At the r2SCAN meta-GGA level, ScTaSbO6 (space group P42nm) shows a D(EF) with spin-orbit interaction of 0.16 per eV per atom.

At the HSE06 hybrid DFT level, K2HgCl4·H2O (space group Pbam) shows a calculated band-gap energy of 4.0 eV.

At the r2SCAN+rVV10 level, rubidium sodium calcium chloride (RbNaCaCl4) (space group #74) shows a magnitude of CQ(Na) of 2.61 MHz, a highest Na NQR frequency of 1.33 MHz, a Vzz at the Ca nucleus of -1.93 ×10²¹ V/m², a quadrupole asymmetry parameter for calcium of 0.08, a magnitude of CQ(Ca) of 1.90 MHz and a highest Ca NQR frequency of 0.408 MHz.

At the r2SCAN shifted to the HSE06 gap level, CaCoN (space group P4/mmm) shows an ordinary refractive index at 589 nm of 2.46 and a real part of the refractive index for E ∥ c at 589 nm of 5.61.

At the HSE06 hybrid DFT level, sodium promethium bromide (NaPmBr4) (space group #10) (remark: 4f levels left out) shows a calculated Eg (direct) of 4.21 eV.

According to r2SCAN meta-GGA, Ra(OH)Br (space group #62) has a distance to the convex hull of 0.0 meV/atom, an E_coh per atom of 4.14 eV atom⁻¹, a crystallographic density Dx of 5.69 g/cm³ and a formation energy E_f calculated with spin–orbit coupling (SOC) of -2.148 eV atom⁻¹.

At the r2SCAN+U level, magnesium manganese vanadium oxide (MgMnV4O12) (space group #5) shows a C44 of 25.4 GPa, a C55 of 31.2 GPa, a C66 of 42.9 GPa, a C15 of -1.3 GPa, a C25 of -5.9 GPa and a C35 of -1.1 GPa.

At the r2SCAN meta-GGA level, Ti12SnBi3 (space group Pmmm) shows a per-atom electron population of the occupied Ti(3d) states of 3.0, an occupied Ti 3d band center relative to the Fermi level of -1.27 eV, a per-atom electron population of the occupied Sn(5s) states of 1.3, an occupied Sn 5s band center relative to the Fermi level of -8.39 eV, a per-atom electron population of the occupied Sn(5p) states of 3.4 and an occupied Sn 5p band center relative to the Fermi level of -3.05 eV.

At the r2SCAN meta-GGA level, the Nb-Mo-Ru compound Nb6MoRu (space group #200) shows a ratio of absorption cross-section to particle volume for a small sphere suspended in water at wavelengths of 400 to 700 nm of 9.1 μm²/μm³ and a ratio of absorption cross-section to particle volume for a small sphere suspended in water at wavelengths of 700 to 1350 nm of 3.1 μm²/μm³.

According to r2SCAN meta-GGA, Cs4(HSeO4)(HSO4)3 (space group #1) has a distance to the convex hull of 1 meV/atom, an E_coh per atom of 4.02 eV atom⁻¹ and a crystallographic density Dx of 3.41 g/cm³.

At the HSE06 + spin-orbit coupling level, BiInTe (space group Pnma) shows a minimum electron effective mass m*e,min over all directions of 0.12 mₑ, a maximum electron effective mass m*e,max over all directions of 0.76 mₑ, an electron DOS mass mde of 0.31 mₑ, an effective density of states in the conduction band at 300 K of 4.4e+18 per cm³, a hole effective mass of 0.44 mₑ and a hole effective mass along the lightest direction of 0.26 mₑ.

According to r2SCAN meta-GGA, Ba2BiV2O7(PO4) (space group #14) has a calculated Eg (direct) of 3.49 eV and a calculated Eg^SOC of 3.32 eV.

According to r2SCAN meta-GGA, Ag2(HF)2(HF2)F2 (space group C2/c) has an average QTAIM atomic volume of Ag of 18.5 Å^3, an average QTAIM atomic volume of H of 0.9 Å^3 and an average QTAIM atomic volume of F of 16.6 Å^3.

At the r2SCAN meta-GGA level, Y6PtAs2Se3 (space group #12) shows a ρλ product along the least favorable axis of 45.1 ×10⁻¹⁶ Ω m².

According to r2SCAN meta-GGA, Ca5Ge3H (space group #140) has a C11 of 93.9 GPa, a C12 of 19.1 GPa, a C13 of 29.8 GPa, a C33 of 67.7 GPa, a C44 of 37.3 GPa and a C66 of 35.9 GPa.

According to r2SCAN+rVV10 shifted to the HSE06 gap, cesium sodium niobium chloride (CsNaNbCl6) (space group #163) has a calculated optical absorption onset relative to Eg of 0.12 eV, a direct absorption edge (α = 10 μm⁻¹) of 4.57 eV, a 589 nm absorption coefficient due to k-conserving transitions of 0.00 per μm and an ideal solar cell efficiency for a 0.5 μm thick absorber with direct absorption only of 7.5 %.